Calculated properties

crystal, space group, case, method, remark, result
K3Cu2F7, I4/mmm, "neutral F vacancy (site 3 of 3), 24-atom cell, from the pure elements", SevenNet-0 (machine-learned potential), -, defect formation enthalpy ΔH_f 2.86 eV
MoSeTe, "Imm2, #44", "Bi at the Se position (Bi_Se) (site 2 of 2), 1 in every 8 substituted", r2SCAN+rVV10, "doubtful: the moment doesn't fit the electron count, so bands are partly filled on this k-mesh", computed maximum bandgap in the neighbourhood of the Fermi energy 0.552 eV; computed HOMO-LUMO energy gap ΔE_HL 0.000 eV
Mg2MnBr6, "P-31m, #162", -, rVV10, -, ΔH_f -1.52 eV per atom
H8CdCuO4Cl4, P-1, -, r2SCAN0, doubtful, computed maximum bandgap in the neighbourhood of the Fermi energy 4.703 eV
(001) CaMg4Ag2 surface, "P42/mnm, #136", slab thickness = 6.8 Å, HSE06, doubtful, N(E) within ~0.2 eV of E_F 0.376 states/eV per atom
Ti4MoBi, "C2/m, #12", "Sb at the Bi position (Sb_Bi), 1 in every 6 substituted", PET-MAD-S 1.6 (machine-learned potential), -, energy of substitution -0.91 eV
(010) Rb3LuF6 surface, "C2/m, #12", slab thickness = 9.9 Å, HSE06, -, IP 8.74 eV
In2Ga2P3As, "Cm, #8", "Pb at the In position (Pb_In) (next to 4 P), 1 in every 8 substituted", rev-vdW-DF2, doubtful, M_tot per cell 0.325 Bohr magnetons; max. atomic spin moment m_s 0.038 Bohr magnetons
(0001) MgGa2 surface, "P63/mmc, #194", slab thickness = 10.2 Å, optB86b-vdW, -, WF 4.46 eV
ScNi9In2, "R-3m, #166", -, PBEsol, -, N(E) within ~0.4 eV of E_F 1.125 states/eV per atom; spin polarisation of the electronic states near the Fermi level -20.09 %; max. atomic spin moment m_s 0.297 Bohr magnetons
Ti4CP2N, P-3m1, -, PBEsol, -, V/N 12.0 Å³ per atom
Mn2AlSi, "I4/mmm, #139", -, AM05, doubtful: it includes the strain energy of another functional's geometry, ΔH_f -0.30 eV per atom